DFT results

* hexagonal gallium(III) sulfide, Cl incorporated on the S sublattice (Cl_S), 6a (0.01, 0.67, 0.71): r2SCAN with HSE06 band edges unpaired electrons (charge +1) 0.00, unpaired electrons (charge 0) 1, unpaired electrons (charge -1) 0.00